Within PBEsol, HfZrTi2O8 (space group P1) is found to have an E_mix (ref. ZrTiO4 and HfTiO4, both Pc) of 0.090 meV/atom.